DFT results

Within PBE, the (010) surface of Mg2SnS3 (Immm) (13.7 Å film) (remark: doubtful: it includes the strain energy of another functional's geometry) is found to have a surface energy of 0.1 J/m².
The (11-20) surface of CuPt-ordered InAlP2 (R3m) (6.0 Å film) was studied in PW91 (remark: doubtful: it includes the strain energy of another functional's geometry), where its surface energy equals 0.8 J/m².
the (100) RhLaGe<sub>3</sub> surface (I4mm) (6.6 Å thin film) was studied in r²SCAN+rVV10 (remark: doubtful: it includes the strain energy of another functional's geometry), where its surface energy equals 1.2 J/m².
Within r2SCAN, the (010) Al<sub>3</sub>NPAs surface (Imm2) (3.7 Å thin film) is found to have a surface energy of 0.7 J/m².
the (001) HfGa2-type Al<sub>2</sub>Ti surface (17.9 Å thin film) was studied in EAM (force field), where its surface energy equals 1.1 J/m².
Within r2SCAN, the (100) GaLiSSe surface (Pmn2<sub>1</sub>) (9.7 Å thin film) (remark: doubtful: it includes the strain energy of another functional's geometry) is found to have a surface energy of 0.3 J/m².
Within RPBE, the (11-20) AlIn<sub>3</sub>P<sub>4</sub> surface (P3m1) (4.1 Å thin film) (remark: doubtful: it includes the strain energy of another functional's geometry) is found to have a surface energy of 0.4 J/m².
Within PET-OMAD-S (machine-learned potential), the (110) surface of PtAu (P4/mmm) (12.1 Å film) is found to have a surface energy of 1.6 J/m².